When the (010) surface of AgCu2Sn (space group P21/m) (9.0 Å film) is calculated with SevenNet-0 (machine-learned potential), the surface energy σ is 0.7 J m-2. When a neutral B-on-P antisite in B6N5P (space group R3) (48-atom cell) is calculated with GGA-PBEsol, the calculated largest energy gap near the Fermi level is 2.747 eV and the calculated occupied-unoccupied gap is 0.150 eV. When a neutral vacancy on the Ge sublattice (V_{Ge}) in Ti2SiGe (space group P2/m) (24 atoms/cell) is calculated with r²SCAN, the electronic DOS in a window of about ±0.4 eV centered on the Fermi energy is 0.653 states/eV per atom. When C at the N position (C_{N}) in γ-Ge3N4 (1 of 16 replaced) is calculated with GGA-PBEsol (remark: doubtful), the total spin moment per cell is 0.500 μB and the largest local magnetic moment (spin contribution) is 0.128 μB. When the (100) surface plane of Co2PtAl (space group I4/mmm) (thickness t = 9.1 Å) is calculated with GGA-PBEsol, the surface energy σ is 2.4 J m-2. We ran LDA on the (11-20) surface plane of YAgSe2 (space group P3m1) (thickness t = 6.2 Å) and found that its average nearest-neighbor distance is 2.576 Å, its vertical distance between the film's topmost and bottommost nuclei is 4.398 Å and its minimum nearest-neighbour distance is 2.468 Å. We ran PET-OMat-S (machine-learned potential) on Ag4CuAl5 (space group P-6m2) and found that its elastic modulus C44 is 33.39 GPa. We ran PBE+D3(BJ) on a sheet of VSe2 (space group P-3m1) (4 layers) (remark: not the ground state) and found that its total magnetic moment per atom is 0.1 μB per atom. When the (110) surface plane of PdAu (space group Pm-3m) (thickness t = 6.8 Å) is calculated with GGA-PBE, the average nearest-neighbor distance is 2.776 Å, the vertical distance between the film's topmost and bottommost nuclei is 4.560 Å and the minimum nearest-neighbour distance is 2.765 Å. When rocksalt SiC (space group Fm-3m) is calculated with LDA, the electronic DOS in a window of about ±0.2 eV centered on the Fermi energy is 0.132 states/eV per atom. We ran GGA-PBE on TiTaSiGe (space group Pmmn) and found that its electronic DOS in a window of about ±0.4 eV centered on the Fermi energy is 0.495 states/eV per atom. We ran WC on Mn3Ir (space group P63/mmc) and found that its electronic DOS in a window of about ±0.2 eV centered on the Fermi energy is 1.069 states/eV per atom.